| Compound | Space group | System | Theory | Remark | Result |
|---|---|---|---|---|---|
| rhombohedral Sc<sub>3</sub>Rh<sub>4</sub>Zn | R-3m | - | PET-OMat-S (machine-learned potential) | without LO-TO splitting | highest phonon wavenumber at q = 0 (without LO–TO splitting) 266 cm-1 |
| CoAu5InSn | Pm | - | PET-OMat-S (machine-learned potential) | doubtful: the cell and its end members may not have kept one structure | mixing energy relative to CoAu<sub>5</sub>In<sub>2</sub> and CoAu<sub>5</sub>Sn<sub>2</sub> in the Pm structure 9.845 meV per atom |
| monoclinic Pt<sub>4</sub>AuSn(001) | P2<sub>1</sub>/m | 13.8 Å thick film | DFT (PBEsol) | - | E<sub>surf</sub> 1.20 J/m² |
| Sc4Co3Ga | P4/mmm | - | DFT (PBEsol) | - | net magnetization 0.07 μ_B/atom |